Simulation summary

r2SCAN on HSE06 geometries gives Ge on Al's site next to Sc on Al's site in wurtzite AlN (P63mc) (charge 0, spin 1/2, about C1 symmetry, nucleus: N with 3 Al at 1.88 to 1.92 Å and 1 Ge at 1.93 Å, 1.93 Å from the atom with the most spin) (remark: this charge is never the stable one; in a test radical the isotropic part was over 25% off the all-electron value) a ¹⁴N Fermi contact hyperfine constant of 56.5 MHz and a nitrogen-14 anisotropic hyperfine parameter (A∥ − a)/2 of 4.88 MHz.